1. an N vacancy near the interface of SiO2 on Si3N4, 0.7 Å into the amorphous Si3N4 from interface 1: HISS (remark: one site in one model; the defect moves or rebonds away from this site; the same calculation in HSE06 missed its lab check) defect level (+1/-1) above EV of a-Si₃N₄ 3.76 eV
2. MoC (space group P-6m2), Os migration by the vacancy mechanism, on C's site, paired with a vacancy of C: optB86b-vdW on r2SCAN geometries (remark: not checked against measurements; activation energies built on it missed their lab check) Em in the (001) plane 3.15 eV, upper-bound activation energy for migration in three dimensions 4.47 eV, E_saddle,max (solute hops) − E_min (solute–vacancy pair) 3.15 eV
3. hydroxylated anatase TiO2(001), with 4.7 terminal OH per nm², C atom (in C4H8O; bonded to 3 H and C) of reacted butanal (turned into C4H9O2 (with OH from the slab, on Ti)), coverage 0.78 per nm²: PBEsol ΔSCF on r2SCAN+rVV10 geometries (remark: the real surface's full reconstruction is left out; other products may be lower) C 1s core ionization energy (relative to the vacuum level of the surface with no adsorbate, calibrated using one experimental peak) 289.95 eV
4. a-In-Ga-O (cation ratio In:Ga = 3:1), O atom (neighbours Ga at 1.91 Å (which has 4 O), Ga at 2.06 Å (5 O), In at 2.24 Å (6 O), In at 2.30 Å (5 O); 2.44 Å from the defect) at an O vacancy (charge 0; the missing O was bonded to 2 In and 1 Ga; nearest metals In at 1.9 Å, In at 2.1 Å, Ga at 2.1 Å, In at 3.4 Å and In at 3.5 Å): LAK on r2SCAN geometries (remark: such values missed their lab check; a learned potential made the glass; it may ionize in a larger cell) ¹⁷O quadrupolar coupling constant C_Q -1.66 MHz, electric-field-gradient (EFG) asymmetry η 0.12
5. a-In–Ga–Zn–O with cation ratio In:Ga:Zn = 3:2:1, O atom (bonded to 3 In; 3.23 Å from the defect) at interstitial H (charge +1; as a hydroxyl; nearest metals Ga at 2.4 Å, Zn at 2.7 Å, In at 2.7 Å, Ga at 2.8 Å and In at 3.2 Å): LAK on r2SCAN geometries (remark: such values missed their lab check; a learned potential made the glass) ¹⁷O quadrupolar coupling constant C_Q 3.92 MHz
6. CdSe (space group F4̄3m), in tension along [100], other stresses relaxed: HSE06 on r2SCAN geometries (remark: the same calculation in r2SCAN missed its lab check; in r2SCAN an instability sets in before the peak) ideal strength in tension, estimated at the strain where the r2SCAN stress peaks 22.7 GPa
7. cation-codoped polar orthorhombic HfO₂ containing Y (3.12% of cation sites) and P (3.12% of cation sites), stress-free, one quasi-random Hf30YPO64 cell, uniform polarization reversal with the polar and spacer layers swapping roles: r2SCAN+rVV10 (remark: this method missed its lab check; another path to the same state is lower; real films switch at far lower fields) intrinsic coercive field from the maximum slope of the switching path, forward 18.3 MV/cm, ideal coercive field from the steepest point of the switching energy profile, backward 16.9 MV/cm
8. vacant O site in amorphous In–Ti oxide (In:Ti = 5:1), mean over sites: DD-PBE0 + transition-state theory with r2SCAN prefactors (remark: a learned potential made the glass; not checked against measurements; leaves out hops that are too fast for the theory, which lowers the mean) base-10 logarithm of the transition-state-theory rate (per second) for the lowest-barrier vacancy hop, q = +2, 400 °C 8.7
9. bulk solid phase of LaF₃ (space group P-3c1), etch reaction LaF3(s) + 2 H2O(g) → LaF(OH)2(g) + 2 HF(g): rev-vdW-DF2//r2SCAN+rVV10 (remark: only r2SCAN+rVV10 has a lab check's verdict) energy change of the overall reaction per etched atom 5.32 eV
10. a-In–Ga–Zn–O with cation ratio In:Ga:Zn = 1:3:6, Ga atom (bonded to 4 O at 1.82 to 1.86 Å) (the higher in coupling of 2 such), defect-free, quenched sample 7: r2SCAN (remark: such values missed their lab check; a learned potential made the glass) C_Q (e²qQ/h) of ⁷¹Ga 12.0 MHz, electric-field-gradient (EFG) asymmetry η 0.62
11. NbN (space group P-6m2), Ni migration by the vacancy mechanism, on N's site, paired with a vacancy of N, rich limits set by the pure elements or spontaneous vacancies, ignoring other compounds: PBEsol on r2SCAN geometries (remark: the same calculation in r2SCAN missed its lab check; diffusion in real samples may be far faster) diffusion activation energy at the equilibrium vacancy concentration under Nb-rich conditions 3.65 eV, diffusion activation energy at the equilibrium vacancy concentration under N-rich conditions 6.32 eV
12. α-cristobalite SiO₂(101) with a single-silanol surface concentration of 4.9 × 10¹⁴ cm⁻², reaction O-SiH2(OH)* + H2O → O-SiH(OH)2* + H2 (co-reactant's ligand exchange; following O-H* + SiH2(NEt2)2 → O-SiH2(NEt2)* + HNEt2 and then O-SiH2(NEt2)* + H2O → O-SiH2(OH)* + HNEt2; the grafted Si is bonded to one O of the surface), 1.63 nm² cell: RPBE//r2SCAN+rVV10 (remark: not checked against measurements) adsorption energy E_ads of the reactant (negative = exothermic) -0.41 eV, net energy change from isolated reactants to isolated products -0.86 eV, reaction energy ΔEr before product desorption, referenced to the separated reactants -0.83 eV, energy of desorption of the volatile reaction product -0.03 eV
13. Ge dangling bond back-bonded to three Si atoms near the SiO₂/relaxed Si₀.₇₅Ge₀.₂₅(001) interface, 0.5 Å into the Si0.75Ge0.25 from interface 2, total charge +1, reaction: Ge-H → bare Ge + H in a nearby bond: HISS + transition-state theory with a kT/h prefactor (remark: one path at one site in one model; the products have a lower arrangement; the same calculation in HSE06 missed its lab check) log10(k_reverse [s⁻¹]) at 125 °C, incl. ZPE 5.7, log10(k_reverse [s⁻¹]) at 400 °C, incl. ZPE 8.9
14. atomic Ta adsorbed on Al-terminated Al3Ta(110) precovered with 17.9 Ta per nm², 1.4 nm² cell: rev-vdW-DF2 minimum Ta-Ta bond length between adsorbate and surface 2.63 Å
15. monoclinic HfO₂, lanthanum incorporated on the hafnium sublattice paired with zirconium incorporated on the hafnium sublattice (La_Hf–Zr_Hf), charge +1, spin 1, about C1 symmetry, nucleus: O with 1 Zr at 2.09 Å, 2 Hf at 2.11 to 2.25 Å and 1 O at 2.29 Å, 2.29 Å from the atom with the most spin: PBEsol on HSE06 geometries ¹⁷O Fermi contact term -14.4 MHz, anisotropic ¹⁷O hyperfine coupling constant b (A∥ = a + 2b) -27.6 MHz, CQ(¹⁷O) -5.39 MHz, spin density integrated over the atom's Voronoi cell 0.360 electrons
16. interstitial F near the interface of amorphous Al2O3 on amorphous InGaZn4O7, 0.1 Å into the amorphous Al2O3 from interface 1, bonded to 1 Al + 1 Zn at charge +1, bonded to 2 Al at charge -1: TASK (remark: one site in one model; includes a wider rearrangement of the stack; involves a charge at which the stack's own anions bond to each other; the defect moves or rebonds away from this site; not converged with the cell's size; the same calculation in HSE06 missed its lab check) effective electron correlation energy, U_eff, of the defect in charge state 0 -0.08 eV
17. (0001) surface of β-Si₃N₄ covered with NH₂ (6.0 nm⁻²) and NH (6.0 nm⁻²), reaction N-SiH2(SiH3)* + NH3 → N-SiH2(NH2)* + SiH4 (co-reactant's ligand exchange; following N-H* + Si3H8 → N-SiH2(SiH3)* + SiH4; the grafted Si is bonded to one NH of the surface), 1.50 nm² cell: transition-state theory on HSE06-D3(BJ)//r2SCAN+rVV10 with a CCSD(T) cluster correction (remark: r2SCAN+rVV10 missed its lab check on barriers) log10 of the reaction rate per free site (s⁻¹) from the gas phase at 1 Torr and 100 °C -12.8, log10 of the reaction rate per free site (s⁻¹) from the gas phase at 1 Torr and 200 °C -9.9, log10 of the reaction rate per free site (s⁻¹) from the gas phase at 1 Torr and 300 °C -8.0, log10 of the reaction rate per free site (s⁻¹) from the gas phase at 1 Torr and 400 °C -6.7, log10 surface reaction rate constant (s⁻¹, from the adsorbed state, 100 °C) -5.6, log10 surface reaction rate constant (s⁻¹, from the adsorbed state, 200 °C) -2.0
18. GaSe/CuBiP₂Se₆ heterostructure (monolayer on polar monolayer), √3×√3 on 1×1 cells, rotated by 30°, the polar layer strained to fit, the polar layer's dipole away from GaSe, which lies on its side without the Cu: r2SCAN+rVV10 (remark: not checked against measurements) interlayer adhesion energy 15.38 meV/Å^2, van der Waals gap (distance between facing atomic planes) 3.290 Å, electrostatic potential difference (top vacuum minus bottom vacuum) -0.308 V, electron transfer to GaSe from the polar layer 0.83 ×10¹² cm⁻²
19. layered hexagonal (held flat) Al0.75Sc0.25N with Zn on 4.17% of the cation sites and Zr on 4.17% of the cation sites, stress-free, one quasi-random Al32Sc12Zr2Zn2N48 cell: r2SCAN+rVV10 (remark: not checked against measurements) lattice parameter a 3.420 Å, cell length c 4.301 Å
20. InGaZnO₄ (R3m) doped with boron to 7.7×10²⁰ atoms/cm³ (6.25% of the gallium sites), crystal with Ga and Zn in separate layers, periodic array of neutral dopants, at the undoped r2SCAN lattice, site symmetry m, no spin-orbit coupling: TASK on r2SCAN geometries (remark: not checked against measurements) CB group velocity divided by that of the pristine host, corrected for supercell folding and taken at the level one electron per impurity atom would reach 0.99, conduction-band spectral weight after unfolding, at the energy one electron per impurity atom would reach 94 %, contribution of boron orbitals to the conduction band at the hypothetical Fermi surface for one electron per dopant 0.5 %, conduction-band character from the original atom on the dopant site before substitution, at the one-electron-per-dopant Fermi level 1.1 %
21. bilayer of H-WSeTe (Te-W-Se from the bottom) on H-WSeTe (Se-W-Te from the bottom) with its upper layer shifted 1/6 of the cell's long diagonal from AbA AcA stacking, sites lettered from the bottom, anions in capitals, AbA BaB is at 1/3: r2SCAN+rVV10 (remark: not checked against measurements) total energy minus that of the AbA BaB stacking sequence 55.23 meV per unit cell, van der Waals gap (distance between facing atomic planes) 3.983 Å
22. Ge–O bond cleavage in Ge(OH)₃-OSiH₃ (a cluster model of SiGe oxide) by aqueous HF₂⁻, 4 further explicit waters, etchant at 1 mol/L, associative path: LC-ωPBE-D3(BJ)/SMD//B3LYP-D4 (remark: this method missed its lab check; the change with temperature is unreliable) log10 of the per-bond transition state theory rate in s⁻¹ at 80 °C in 1 M etchant 4.8
23. fluorinated m-ZrO₂(1̄11) with 18.0 F/nm², reaction Zr(acac)3* + F* → Zr vacancy + ZrF(acac)3(g) at a top Zr atom (originally bonded to 6 F; already out on the surface, 6.4 Å from its lattice site), in a rebuilt form of the surface, 1.33 nm² cell: rev-vdW-DF2//r2SCAN+rVV10 (remark: not checked against measurements; crowded by its periodic images; the surface has many rebuilt forms, and lower ones may exist; the surface is metastable, as it has a lower form) energy to desorb the etch product 3.33 eV
24. amorphous Ga-Zn oxide (Ga:Zn = 1:5), Zn atom (neighbours O at 1.91, 1.93, 2.01 and 2.01 Å; nearest metal Zn at 2.77 Å; 2.27 Å from the defect) at interstitial H (charge +1; as a hydroxyl; nearest metals Zn at 2.3 Å, Zn at 2.5 Å, Zn at 2.5 Å, Zn at 2.6 Å and Zn at 2.7 Å): HSE06 ΔSCF on r2SCAN geometries (remark: not checked against measurements; a learned potential made the glass; without the cell's charged background, about 0.2 eV higher per unit of positive charge) XPS chemical shift ΔEb of the Zn 2p level relative to its mean in the defect-free film -0.16 eV